Simulation summary

TiPd$_2$ (#139), zirconium replacing titanium, 1 in 9 | r²SCAN | cell length a 3.276 Å | unit-cell edge length c 8.667 Å | average distance from the impurity site to the 14 nearest atoms 2.927 Å | relative change in mean atomic volume 1.448 %